First-principles data

La₂Pd₂Zn₁₅ [R-3m, no. 166] by r2SCAN -> Im ε_inter at ħω = 3 eV 9.9, Im ε_inter at ħω = 5 eV 6.3
RbLiIrCl6 [P312] by r2SCAN+rVV10 -> effective mass of electrons in the (001) plane 12 m₀, effective electron mass in the c direction 16 m₀
BSiW₄ [P4/mcc, no. 124] by r2SCAN -> Fermi-level DOS projected onto W 5d orbitals (per eV per W atom) 0.63, Fermi-level DOS projected onto Si 3p orbitals (per eV per Si atom) 0.069, Fermi-level DOS projected onto B 2p orbitals (per eV per B atom) 0.073
Ca₂Ge₄PdRh₃ [P-4m2, no. 115] by r2SCAN -> volume per atom 18.0 Å³ per atom